orthorhombic Cu2CdPbS2Se2 [Fmm2] by DFT (LDA) (remark: doubtful: it includes the strain energy of another functional's geometry) -> enthalpy of formation -0.3 eV/atom
tetragonal Pt5AlSn [P4/mmm] by DFT (r2SCAN) -> enthalpy of formation -0.6 eV/atom
La2Zn2Al4SiGe [Amm2] by hybrid DFT (HSE06) -> enthalpy of formation -0.5 eV/atom
monoclinic BaCdB2O5 [C2] by DFT (r2SCAN) -> enthalpy of formation -2.5 eV/atom
trigonal Sr2LaFe3O9 [P-3m1] by DFT (PBEsol) -> enthalpy of formation -2.3 eV/atom
monoclinic RuBiSe [P21/c] by vdW-DF3-opt1 (remark: doubtful: it includes the strain energy of another functional's geometry) -> enthalpy of formation -0.3 eV/atom
orthorhombic NiPSe [Pmn21] by DFT (PBEsol) -> enthalpy of formation -0.4 eV/atom
YSc2InN4 [I4/mmm] by LAK (remark: doubtful: it includes the strain energy of another functional's geometry) -> enthalpy of formation -1.4 eV/atom
Ru3Ni [Pmm2] by hybrid DFT (HSE06) (remark: doubtful: it includes the strain energy of another functional's geometry) -> enthalpy of formation 0.2 eV/atom
AgGePSe [R3m] by DFT (PBEsol) -> enthalpy of formation 0.0 eV/atom
orthorhombic V5Fe2Ru [Cmmm] by PET-OMat-S (machine-learned potential) -> enthalpy of formation -0.2 eV/atom
tetragonal Ti2Nb2Ru [I4/mmm] by PET-OMat-S (machine-learned potential) -> enthalpy of formation -0.3 eV/atom
γ′-TiNi3 by MS1 (remark: doubtful: it includes the strain energy of another functional's geometry) -> enthalpy of formation -0.5 eV/atom [experiment: TiNi3 (P63/mmc): formation enthalpy = -140.16 kJ/mol (298 K)]
VMnRu2 [P4/mmm] by optB86b-vdW (remark: doubtful: it includes the strain energy of another functional's geometry) -> enthalpy of formation -0.1 eV/atom
orthorhombic Ru3Al5 [Amm2] by MACE-MPA-0 (machine-learned potential) -> enthalpy of formation -0.4 eV/atom
Mg2YAs2 [P-3m1] by AM05 -> enthalpy of formation -0.8 eV/atom
MgCu4Sn-type MgYNi4 by DFT (r2SCAN) -> enthalpy of formation -0.3 eV/atom
trigonal ordered Cs0.5Rb0.5ZnAs [P-3m1] by PET-OMat-S (machine-learned potential) -> enthalpy of formation -0.4 eV/atom
monoclinic ordered CaHf0.5Zr0.5SbP [P2/m] by DFT (LDA) (remark: doubtful: it includes the strain energy of another functional's geometry) -> enthalpy of formation -1.0 eV/atom
rhombohedral Zn2Sc3InO8 [R-3m] by WC (remark: doubtful: it includes the strain energy of another functional's geometry) -> enthalpy of formation -2.6 eV/atom
orthorhombic ordered In0.8Ga0.2N [Immm] by DFT (PBEsol) -> enthalpy of formation 0.1 eV/atom
monoclinic NbTiSi4 [C2/m] by DFT (PBEsol) -> enthalpy of formation -0.5 eV/atom
cubic KSrSb [F-43m] by vdW-DF2 -> enthalpy of formation -0.9 eV/atom
Sr4Au4BiSb3 [P-43m] by SevenNet-0 (machine-learned potential) -> enthalpy of formation -0.8 eV/atom
HgMg3S3Te [R3m] by hybrid DFT (HSE06) (remark: doubtful: it includes the strain energy of another functional's geometry) -> enthalpy of formation -1.1 eV/atom
monoclinic Zn3Al3SbAs2Se3 [Cm] by hybrid DFT (HSE06) -> enthalpy of formation -0.7 eV/atom
YScZr [I4mm] by hybrid DFT (HSE06) (remark: doubtful: it includes the strain energy of another functional's geometry) -> enthalpy of formation 0.1 eV/atom
Sr2Au4ZnAgAl4 [C2/m] by AM05 (remark: doubtful: it includes the strain energy of another functional's geometry) -> enthalpy of formation -0.5 eV/atom
hexagonal TiRh2 [P63/mmc] by r²SCAN+rVV10 -> enthalpy of formation -0.7 eV/atom
rhombohedral ordered Sn0.5Ge0.5S0.5Te0.5 [R3m] by DFT (PBEsol) -> enthalpy of formation -0.3 eV/atom
tetragonal V4WC4 [I4/m] by DFT (PBEsol) -> enthalpy of formation -0.5 eV/atom
orthorhombic VNbSiGe [Pmm2] by DFT (PBEsol) -> enthalpy of formation -0.3 eV/atom